| formula | space group | case | functional | remark | result |
|---|---|---|---|---|---|
| V6NiSi | Pm-3 | - | WC | - | DOS within ~0.2 eV of EF 1.767 states/eV per atom |
| Cr5Fe | Cmmm, orthorhombic | - | MEAM (force field) | without LO-TO splitting | highest phonon wavenumber at q = 0 (without LO–TO splitting) 275 cm^-1 |
| BrH2I3Y2 | P-3m1, trigonal | P-3m1 site ordering, fraction of unlike pairs = 20% | r2SCAN+D3(BJ) | - | mean atomic volume 25.5 Å³/atom |
| Mo4S6SeTe | Pm, monoclinic | - | r2SCAN+D3(BJ) | - | harmonic average of the effective mass of holes over crystal directions 0.870 m₀ |
| GaHf2Ni4Zn | P-3m1, trigonal | - | PET-OMat-S (machine-learned potential) | - | mean atomic volume 14.4 Å³/atom |
| Ti6Ga2N | Fm-3m | - | DFT-PBEsol | without LO-TO splitting | highest phonon wavenumber at q = 0 (without LO–TO splitting) 591 cm^-1 |
| Mo4PtRh | F-43m, cubic | - | DFT-r2SCAN | doubtful | mass per unit volume 11.98 g/cc |
| HfIr4TiZn2 | I-4m2, tetragonal | under biaxial strain of -1.6% in the (001) plane | DFT-PBEsol | - | mean atomic volume 14.5 Å³/atom |